DFT results

crystal & symmetry & functional & remark & excess enthalpy over a mechanical mixture of I41/amd AuCl and I41/amd AuBr [meV/atom] \\
\hline
Au2BrCl & I-4m2 & hybrid DFT (HSE06) & doubtful: it includes the strain energy of another functional's geometry & 1.158 \\